{"formula": "ordered Sn₀.₅Ge₀.₅O₂(100) surface", "sg": "No. 65", "case": "terminated by O over SnGeO₂, from the bulk band edges", "xc": "DFT (r2SCAN)", "electron affinity [eV]": 6.82}
{"formula": "bismuth copper selenide BiCuSe₂", "sg": "No. 62", "case": "(100) surface plane, terminated by Se over Se and Bi", "xc": "r2SCAN+rVV10", "theoretical surface bandgap Eg [eV]": 0.05}
{"formula": "BN", "sg": "F-43m", "case": "N vacancy, in the growth that favours it most", "xc": "r2SCAN with HSE06 band edges", "remark": "further charges may be stable", "formation energy at the VBM for charge state -3 [eV]": 19.01}
{"formula": "hafnium(IV) oxide(100) surface", "sg": "No. 29", "case": "terminated by O over O and Hf, from the bulk band edges", "xc": "hybrid DFT (HSE06)", "ionization energy [eV]": 8.75}